Computed values

* O1 Sn1, sheet, uniaxial Δa/a0 = +1%, with a the shortest lattice vector: DFT-PBEsol strain energy Es -0.043 meV per atom, uniaxial stress (tension positive) -0.064 N/m